Calculated properties

Q: What does r2SCAN give for the (201) facet of Nb2FeB2 (P4/mbm, no. 127)?
A: The γ_surf is 3.01 J m-2.